amorphous In-Zn-O with In:Zn = 1:2, O atom (neighbours Zn at 1.98 Å (which has 4 O), Zn at 1.99 Å (4 O), Zn at 2.00 Å (4 O), In at 2.08 Å (5 O); 2.38 Å from the defect) at an O vacancy (charge +2; the missing O was bonded to 2 In and 2 Zn; nearest metals In at 2.4 Å, Zn at 2.5 Å, Zn at 2.7 Å, In at 2.8 Å and Zn at 2.9 Å) / r2SCAN with half a core hole (remark: such values missed their lab check; a learned potential made the glass; includes a lasting rearrangement of the glass) / defect-induced shift of the same atom's O K-edge onset: -0.33 eV / defect-induced shift of the same atom's O K-edge absorption centroid: 0.01 eV
wurtzite zinc monoxide, Zn-site K, charge -1, no free-carrier scattering, 1e20 defects/cm³ / r2SCAN + T-matrix and Boltzmann transport (remark: this method missed its lab check on dopants that give free carriers; the defect's scattering is probably a little low; the longest shear waves are probably too slow) / mode-averaged phonon-defect scattering rate at 0.5 THz with only the interatomic force constants (IFCs) perturbed: 0.11 ns⁻¹ / mode-averaged phonon-defect scattering rate at 1 THz with only the interatomic force constants (IFCs) perturbed: 1.8 ns⁻¹
hydroxylated α-cristobalite SiO2(101) (single silanols, 4.9 OH/nm²), band of the symmetric C-H stretch of CH3 bonded to C (one mode per cell) at the reacting site after the step Hf-O-H* + ZnEt2 → Hf-O-ZnEt* + C2H6 (earlier: HfCl4 binds at O-H and loses Cl as HCl, then H2O replaces the grafted group's Cl with OH, releasing HCl (three times)), 1.6 nm² cell / PBEsol (remark: another conformer than in r2SCAN+rVV10; the product may have lower forms) / mean internuclear distance r of the bonds taking part in the stretch: 1.105 Å
amorphous In-Ga-Zn-O (In:Ga:Zn = 1:3:6), Zn atom (bonded to 4 O; 2.34 Å from the defect) at interstitial H (charge +1; as a hydroxyl; nearest metals Zn at 2.3 Å, Zn at 2.4 Å, Zn at 2.5 Å, Zn at 2.6 Å and In at 2.8 Å) / HSE06 on r2SCAN geometries (remark: such values missed their lab check; a learned potential made the glass; includes a lasting rearrangement of the glass) / ⁶⁷Zn quadrupolar coupling constant C_Q: 19.1 MHz
hydroxylated m-HfO2(-111) surface with terminal OH, bridging OH and H2O coverages of 2.3, 2.3 and 2.3 nm⁻², C atom (bonded to 3 H and N; one of 8 alike) of intact adsorbed Hf(NMe2)4, coverage 0.76 per nm² / HSE06 ΔSCF on r2SCAN+rVV10 geometries (remark: not checked against measurements; at best metastable, as a reacted form is lower; a bond of the surface opens) / core-level shift of C 1s, referenced to C bonded to 3 H and N in isolated Hf(NMe2)4, mean of 8 such atoms: -0.85 eV
amorphous In-Ga-Zn-O (In:Ga:Zn = 3:1:2), Zn atom (bonded to 4 O; 2.29 Å from the defect) at interstitial H (charge -1; as H on metal; nearest metals In at 1.9 Å, In at 2.0 Å, Zn at 2.3 Å, Zn at 2.8 Å and In at 3.2 Å) / r2SCAN (remark: not checked against measurements; a learned potential made the glass; usually not the lowest form at this charge; without the cell's charged background, about 0.2 eV higher per unit of positive charge; with the core hole its sign may differ) / Zn 1s binding energy shift in the initial-state approximation, relative to the Zn mean in the pristine film: 0.17 eV / ΔEB(Zn 1s, initial state) with respect to the same site in the defect-free cell: -0.04 eV
wurtzite GaN (P63mc), Sc on Ga's site next to interstitial F, net spin 1 μB at charge 0 and 0 μB at charge -1 / DD-r2SCAN (remark: one charge is never the lowest (negative U); such values missed their lab check) / effective mode energy in charge state 0, one-dimensional 0/-1 configuration coordinate: 21 meV / Franck–Condon relaxation energy in charge state -1 after a vertical transition from charge state 0: 2.04 eV / Huang–Rhys factor for lattice relaxation after the charge-state change 0 → -1, evaluated in charge state -1: 48 / effective mode energy in charge state -1, one-dimensional 0/-1 configuration coordinate: 41 meV / emission linewidth at 0 K for electron capture by the 0 charge state: 0.44 eV
amorphous Ga-Zn oxide (Ga:Zn = 5:1), O atom (neighbours Ga at 1.78 Å (which has 4 O), Zn at 1.95 Å (5 O), Zn at 1.97 Å (4 O); 3.54 Å from the defect) at an O vacancy (charge 0; the missing O was bonded to 3 Ga and 1 Zn; nearest metals Ga at 1.6 Å, Ga at 1.8 Å, Ga at 2.1 Å, Zn at 2.7 Å and Ga at 3.5 Å), 1 eV broadening, energy scale calibrated to ZnO's measured peak / r2SCAN with a full core hole (remark: not checked against measurements; a learned potential made the glass) / maximum cross-section σ_max of the 1st of 3 O K-edge absorption peaks: 0.89 Mb / X-ray absorption cross-section σ at the 2nd of 3 O K-edge peaks: 0.82 Mb / absolute height of the 3rd of 3 oxygen K-edge absorption peaks: 0.41 Mb
reaction Ni(CH2CHCH2)(Cp)* → Ni(CH2CHCH2)* + (Cp)* on Si-terminated NiSi2(111) precovered with 7.8 Cl per nm², 1.15 nm² cell / r2SCAN+rVV10//rev-vdW-DF2 (remark: the same calculation in rev-vdW-DF2 missed its lab check on clean surfaces' barriers; the surface itself rearranges; the layer rearranges into a higher form than its reference, and a lower one may exist; DFT didn't follow the whole path; it binds differently on the clean surface; the clean surface's value is doubtful) / transition-state destabilisation relative to the clean surface, both energies referenced to the gas (positive = less stable): 3.39 eV
diamond (carbon), Ca substitutional, neutral, 1e20 defects/cm³ / PBEsol (partly with r2SCAN force constants) + T-matrix and Boltzmann transport (remark: the same calculation in r2SCAN missed its lab check; rough, as its electronic state depends on the k-points; the force constants are rough; sensitive to a small gap between the defect's levels) / mode-averaged phonon-defect scattering rate at 4 THz with only the interatomic force constants (IFCs) perturbed: 1.2 ns⁻¹ / mode-averaged phonon-defect scattering rate at 6 THz with only the interatomic force constants (IFCs) perturbed: 11 ns⁻¹ / mode-averaged phonon-defect scattering rate at 8 THz with only the interatomic force constants (IFCs) perturbed: 140 ns⁻¹ / mode-averaged phonon-defect scattering rate at 12 THz with only the interatomic force constants (IFCs) perturbed: 180 ns⁻¹ / mode-averaged phonon-defect scattering rate at 16 THz with only the interatomic force constants (IFCs) perturbed: 180 ns⁻¹ / mode-averaged phonon-defect scattering rate at 24 THz with only the interatomic force constants (IFCs) perturbed: 130 ns⁻¹
cubic gallium monoarsenide, Si-Si pair (Si_As–Si_As), in its lowest form at each charge / DD-r2SCAN / Ω_rel for q = -1 with EF at the valence-band maximum: -1.6 Å3 / V_rel (q = -1, EF = CBM): -19.8 Å3 / minimum dE_f/dε over defect orientations for biaxial tensile strain in the (001) plane, q = -1, EF at the VBM: -9 meV/% / max. slope of formation energy vs. (001) biaxial tensile strain across orientational variants of the defect, q = -1, EF = VBM: 42 meV/% / lowest slope of formation energy vs. tensile strain among defect orientations, uniaxial stress along [110], charge -1, Fermi level at the valence band maximum: -15 meV/% / strain coefficient of the formation energy (tension positive) for uniaxial loading along [110] with free lateral relaxation, most positive over orientations, charge -1, Fermi level at EV: 56 meV/%
Ir(111)/Si-terminated 3C-SiC(111) coincidence interface containing Zr, one solute atom per 0.77 nm², matched at 4:3 surface cells, rotated by 30°, SiC strained by 1.9% and 1.9% / r2SCAN (remark: not checked against measurements; an idealized interface, with no sites tried inside the SiC; the conductor would break within itself first) / E_seg,FS (solute, bulk Ir substitutional site to Ir fracture surface, negative if bound): -0.58 eV